Simulation summary

According to r2SCAN, Cu3AlGeS5 (space group P1) has a heat of formation of -0.60 eV atom⁻¹.

At the r2SCAN level, tetragonal Li3Mg2ZnAs3 (space group I-4m2, No. 119) shows a heat of formation of -0.76 eV atom⁻¹.

According to r²SCAN+rVV10, trigonal WAs2Te2 (space group P3m1, No. 156) has a heat of formation of -0.04 eV atom⁻¹.

At the r²SCAN+U level, cubic W4O7 (space group Fd-3m, No. 227) shows a heat of formation of -1.80 eV atom⁻¹.

At the HSE06 level, monoclinic Sr3Ca3HfSn5O18 (space group P2_1/m, No. 11) shows a heat of formation of -2.41 eV atom⁻¹.

According to r2SCAN, monoclinic Ni2FeS2 (space group C2, No. 5) has a heat of formation of -0.36 eV atom⁻¹.

At the r2SCAN level, ScAl3N3 (space group P3m1) shows a heat of formation of -1.44 eV atom⁻¹.

According to r2SCAN, Cs3KRe2N6 (space group Cm) has a heat of formation of -0.47 eV atom⁻¹.

According to rev-vdW-DF2, tetragonal Na2N (space group I4/mmm, No. 139) has a heat of formation of -0.04 eV atom⁻¹.

At the r2SCAN level, orthorhombic Ba7Cd2Zn4Hf4O21 (space group Cmmm, No. 65) shows a heat of formation of -2.74 eV atom⁻¹.

According to r2SCAN, hexagonal Ru2Os4Ir (space group P6_3/mmc, No. 194) has a heat of formation of -0.02 eV atom⁻¹.

According to r2SCAN, orthorhombic AgGe2P3 (space group Cmc2_1, No. 36) has a heat of formation of 0.08 eV atom⁻¹.

According to r2SCAN, tetragonal RuBeGe (space group I4mm, No. 107) has a heat of formation of -0.33 eV atom⁻¹.

At the r²SCAN+rVV10 level, rhombohedral Ca2HgCdS4 (space group R-3m, No. 166) shows a heat of formation of -1.41 eV atom⁻¹.

According to optB86b-vdW, hexagonal WRe2 (space group P6_3/mmc, No. 194) has a heat of formation of 0.17 eV atom⁻¹.

At the r2SCAN level, monoclinic Se2S (space group C2, No. 5) shows a heat of formation of 0.04 eV atom⁻¹.

At the r2SCAN level, trigonal YZrONS (space group P3m1, No. 156) shows a heat of formation of -2.68 eV atom⁻¹.

According to PBEsol, Ca4LaIr (space group I4/m) has a heat of formation of -0.23 eV atom⁻¹.

At the r2SCAN level, rhombohedral ErInO3 (space group R3c, No. 161) shows a heat of formation of -2.87 eV atom⁻¹.

At the r²SCAN+rVV10 level, trigonal ZrNbS4 (space group P-3m1, No. 164) shows a heat of formation of -1.45 eV atom⁻¹.

According to r2SCAN, LiSr2Ac3Al2Ta2O15 (space group R-3c) has a heat of formation of -3.40 eV atom⁻¹.

According to r²SCAN+rVV10, trigonal Re2AgB3 (space group P-3m1, No. 164) has a heat of formation of -0.22 eV atom⁻¹.

According to PBEsol, LiIr2SnGe2 (space group P63/mmc) has a heat of formation of -0.38 eV atom⁻¹.

According to r2SCAN, monoclinic Na2Co2GeO6 (space group C2/m, No. 12) has a heat of formation of -1.71 eV atom⁻¹.